Calculated properties

MACE-MPA-0 (machine-learned potential) predicts that Hf6Ta4AlGaC4 (space group Cm, monoclinic) has a transverse wave speed c_T in a polycrystalline solid of 2.261 km s⁻¹ and an elastic Debye temperature θ_D of 298.1 K.
PET-OMAD-S (machine-learned potential) predicts that Pt12Sn3Pb (space group Im-3m, cubic) has a transverse wave speed c_T in a polycrystalline solid of 1.742 km s⁻¹ and an elastic Debye temperature θ_D of 230.9 K.
MACE-MPA-0 (machine-learned potential) predicts that Mn6InGa3Al2 (space group Cm, monoclinic) (remark: doubtful: it relaxed to a cell whose proportions differ from the given one's by over 8%) has a transverse wave speed c_T in a polycrystalline solid of 2.817 km s⁻¹ and an elastic Debye temperature θ_D of 387.0 K.
DFT-r2SCAN predicts that MnPdNi4 (space group P4mm, tetragonal) has a transverse wave speed c_T in a polycrystalline solid of 2.819 km s⁻¹ and an elastic Debye temperature θ_D of 411.5 K.